Simulation summary

Within MACE-MPA-0 (machine-learned potential), UCuAs2 in P4/nmm (+0.5% biaxial strain in the (001) plane) is found to have a strain energy of 0.454 meV atom⁻¹ and an average in-plane stress (σxx + σyy)/2 (tensile > 0) of 0.771 GPa.

Within EAM (force field), the Ti-Mo compound TiMo3 in R-3m ((11-20) plane strained biaxially by -1.5%) is found to have a strain energy of 8.902 meV atom⁻¹ and an average in-plane stress (σxx + σyy)/2 (tensile > 0) of -6.115 GPa.